{"formula": "hafnon (hafnium orthosilicate)", "case": "H_i, charge -1, atom: Hf with 8 O at 2.11 to 2.28 Å, 4.1 Å from the defect", "xc": "r2SCAN ΔSCF", "remark": "such values missed their lab check, which had only other elements; the frozen core may make Hf's shifts 10 to 20% too large", "Hf 4f core-level shift relative to the perfect crystal [eV]": -0.55, "initial-state contribution to the Hf 4f core-level shift relative to the perfect crystal [eV]": -0.53, "ΔEB(Hf 4f) due to final-state effects (vs. the pristine host) [eV]": -0.02}
{"formula": "an isolated pair of neutral Ti and Ta atoms", "case": "lowest electronic state found, relative to the separate atoms", "xc": "scalar-relativistic CCSD(T)", "remark": "not checked against measurements; lacks spin-orbit coupling, which matters here", "V(r = 1.1 Å) [eV]": 78.50, "V(r = 1.2 Å) [eV]": 47.23, "V(r = 1.3 Å) [eV]": 27.53, "V(r = 1.4 Å) [eV]": 15.23, "V(r = 1.5 Å) [eV]": 7.578}
{"formula": "COH* → CO* + H* on Co(0001)", "xc": "harmonic transition-state theory on rev-vdW-DF2", "remark": "this method missed its lab check on barriers", "log10(k1/s⁻¹), forward step, T = 200 °C": 3.8, "log10(k1/s⁻¹), forward step, T = 300 °C": 5.4, "log10(k1/s⁻¹), forward step, T = 400 °C": 6.5, "log10 kb (s⁻¹ per site, unit coverages) at 300 °C": -3.2}
{"formula": "clean TiC(100)", "case": "reaction SiMe3(NMe2) → SiMe3* + NMe2* (SiMe3(NMe2) = (dimethylamino)trimethylsilane), 1.21 nm² cell, gas at 10 Pa", "xc": "transition-state theory on optB88-vdW//r2SCAN+rVV10", "remark": "r2SCAN+rVV10 missed its lab check on sticking probabilities", "Ea(from adsorbed state, 250 °C) in the Arrhenius rate law [eV]": 1.46, "log10 of the rate constant from the adsorbed state in s⁻¹ at 250 °C": -3.2, "log10 of the rate constant of the reverse reaction in s⁻¹ at 250 °C": -0.7, "log10 of the gross forward rate per site in s⁻¹ at 250 °C, not corrected for the reverse reaction": -8.4}
{"formula": "F on O's site in amorphous In-Ga-Zn oxide (In:Ga:Zn = 2:1:3)", "case": "at an O site originally bonded to Zn at 1.88 Å, Zn at 1.92 Å, In at 2.04 Å", "xc": "DFT-r2SCAN", "remark": "a learned potential made the glass; not checked against measurements; one site in one model; in a larger cell the conduction band may take its electrons", "(+1/−1) charge transition level below the CBM [eV]": -0.88}
{"formula": "wurtzite ZnO containing 25 at.% calcium relative to total cations", "case": "(0001) film at +1% biaxial strain, one quasi-random Zn36Ca12O48 cell", "xc": "DFT-r2SCAN", "remark": "not checked against measurements", "static relative permittivity εr normal to c at constant strain": 8.62, "static k value along c at fixed strain": 10.91}
{"formula": "gaseous Zr(OiPr)2", "case": "name: diisopropoxozirconium", "xc": "B2GP-PLYP-D3(BJ)//ωB97X-D3(BJ)", "remark": "not checked against measurements", "VDE (anion) [eV]": 0.72}
{"formula": "zirconium–gold neutral-atom pair in isolation", "case": "lowest electronic state found, positive if the Au end is positive", "xc": "scalar-relativistic r2SCAN", "dipole moment with the atoms 1.4 Å apart [D]": -1.62, "dipole moment with the atoms 1.5 Å apart [D]": -1.96, "dipole moment with the atoms 1.6 Å apart [D]": -2.25, "dipole moment with the atoms 1.8 Å apart [D]": -2.04, "dipole moment with the atoms 2 Å apart [D]": -1.48, "dipole moment with the atoms 2.2 Å apart [D]": -1.51}
{"formula": "bare CoSi2(111), ending in a Si-Co-Si trilayer", "case": "O atom (in C4CoO4; bonded to C; O-C 1.18 Å) of reacted Co2(CO)8 (split into 2 × C4CoO4 (on Co and Si)), coverage 0.91 per nm²", "xc": "PBEsol ΔSCF on r2SCAN+rVV10 geometries", "remark": "not checked against measurements; other products may be lower", "O 1s core-electron binding energy (CEBE) shift, with the work function of the surface without adsorbate added, vs. the mean CEBE of the inequivalent O atoms attached to C in an isolated Co2(CO)8 molecule [eV]": -3.47}
{"formula": "amorphous phase of In-Ga-Zn-O with 1:3:6 cation stoichiometry", "case": "O atom (neighbours Ga at 1.88 Å (which has 3 O), Zn at 2.00 Å (4 O), Zn at 2.07 Å (5 O), Zn at 2.16 Å (4 O); 3.02 Å from the defect) at an O vacancy (charge +1; the missing O was bonded to 2 Ga and 1 Zn; nearest metals Ga at 1.7 Å, Ga at 1.8 Å, Zn at 2.6 Å, Zn at 3.2 Å and Ga at 3.3 Å)", "xc": "HSE06 on r2SCAN geometries", "remark": "not checked against measurements; a learned potential made the glass; this form is never the stable one in HSE06", "¹⁷O isotropic hyperfine coupling constant [MHz]": -21.6, "¹⁷O hyperfine principal value (smallest in magnitude) [MHz]": -10.4, "principal value of A(¹⁷O) with the second-largest magnitude [MHz]": -10.6, "largest-magnitude principal component of the oxygen-17 hyperfine interaction [MHz]": -43.8}
{"formula": "amorphous HfO2 capacitor with Ti3AlC(001) electrodes", "case": "O atom (bonded to 1 Al at 1.85 Å and 2 Hf at 2.03 to 2.73 Å; 2.0 Å into the amorphous HfO2 from the electrode's outer plane) in a stack", "xc": "r2SCAN ΔSCF", "remark": "atoms' shifts narrowly missed their lab check; one small model of the interface; the stack's own moments are left out; the oxide's binding energies are probably too high", "O 1s core-electron binding energy (CEBE) from the Fermi level, with one-line calibration to experiment [eV]": 530.21}
{"formula": "ZrO2 (polar orthorhombic Pca2₁) doped with Ni on 6.25% of the cation sublattice and charge-balanced by vacancies on 3.12% of O sites", "case": "stress-free, one quasi-random Zr30Ni2O62 cell, uniform polarization reversal with oxygen crossing the cation planes, through Pbcm", "xc": "DFT (LDA)", "remark": "not checked against measurements", "switching barrier Eb [meV per formula unit]": 139.1, "energy of the switched state relative to the initial state, with the dopant sites unchanged [meV per formula unit]": 27.4}